First-principles data

[HSE06+D3(BJ)] zirconium tantalum telluride Zr3TaTe8 in R-3m, atomically thin sheet, 1-layer (remark: doubtful): electronic density of states near the Fermi level (within about 0.2 eV) = 0.323 states/eV per atom
[HSE06 hybrid DFT] CsCuF3 in I4/mcm, (100) surface, 9.7 Å film (remark: doubtful): electronic density of states near the Fermi level (within about 0.2 eV) = 0.174 states/eV per atom
[GGA-PBEsol] silver arsenide Ag8As in I4/mmm, (100)-oriented surface, film thickness 17.3 Å: electronic density of states near the Fermi level (within about 0.2 eV) = 0.311 states/eV per atom
[r2SCAN+SOC] lanthanum ruthenium boride LaRu2B2 in Fddd: electronic density of states near the Fermi level (within about 0.2 eV) = 0.404 states/eV per atom
[HSEsol] hexagonal tantalum disilicide(11-20) slab, film thickness 3.2 Å (remark: doubtful): electronic density of states near the Fermi level (within about 0.2 eV) = 0.300 states/eV per atom
[r2SCAN meta-GGA] Zr-Ir-Zn compound Zr2IrZn in P2_1/m, (010)-oriented surface, film thickness 4.3 Å: electronic density of states near the Fermi level (within about 0.2 eV) = 0.808 states/eV per atom
[rVV10] vanadium selenide V2Se in P4/nmm, atomically thin sheet, 3-layer slab: electronic density of states near the Fermi level (within about 0.2 eV) = 0.873 states/eV per atom
[optPBE-vdW] NpCuPO(100) slab in P4/nmm, film thickness 5.6 Å: electronic density of states near the Fermi level (within about 0.2 eV) = 1.409 states/eV per atom, spin polarisation of the electronic states near the Fermi level = 84.01 %, maximum spin magnetic moment on a single atom = 3.359 μ_B